DFT results

crystal	symmetry	functional	remark	mixing enthalpy with respect to Cmcm ScGe and Cmcm LuGe [meV/atom]
LuScGe$_{2}$	Pm, No. 6	SCAN	doubtful: it includes the strain energy of another functional's geometry	4.434